DFT results

Ag3Co3Fe2 [P4mm] (-1.2% [100] uniaxial strain) was studied in EAM (force field), where its strain energy E_s equals 0.583 meV per atom and its σ (uniaxial, tension positive) equals -1.120 GPa.

NiCo5Ta2Ti2 [P4mm] (+2% [001] uniaxial strain) was studied in PET-OMat-S (machine-learned potential), where its strain energy E_s equals 2.947 meV per atom and its σ (uniaxial, tension positive) equals 3.517 GPa.

chalcopyrite copper gallium diselenide [I-42d] (-1.2% isotropic strain within the (001) plane) was studied in PBE+D3(BJ), where its strain energy E_s equals 1.583 meV per atom and its average in-plane stress (tensile positive) equals -0.972 GPa.

Within PET-OMat-S+D3(BJ) (machine-learned potential), Ga3AsSb2 [I-4m2] (+3% isotropic strain within the (001) plane) is found to have a strain energy E_s of 12.15 meV per atom and an average in-plane stress (tensile positive) of 2.299 GPa.

ordered YSc0.5In0.5N2 [R-3m] (+1% isotropic strain within the (10-10) plane) was studied in PET-MAD-S 1.6+D3(BJ) (machine-learned potential), where its strain energy E_s equals 3.032 meV per atom and its average in-plane stress (tensile positive) equals 3.591 GPa.

Within SevenNet-0 (machine-learned potential), CaMgFeH6 [F-43m] (+0.75% biaxial strain in the (110) plane) is found to have a strain energy E_s of -1.044 meV per atom and an average in-plane stress (tensile positive) of 0.004 GPa.

MgCd [P3m1] (+4.5% biaxial strain in the (0001) plane) was studied in CHGNet 0.3.0 (machine-learned potential), where its strain energy E_s equals 10.42 meV per atom and its average in-plane stress (tensile positive) equals 1.568 GPa.

In2Ga2AlAs5 [R3m] (+1% uniaxial strain along [11-20]) was studied in DFT-PBEsol, where its strain energy E_s equals 0.626 meV per atom and its σ (uniaxial, tension positive) equals 0.852 GPa.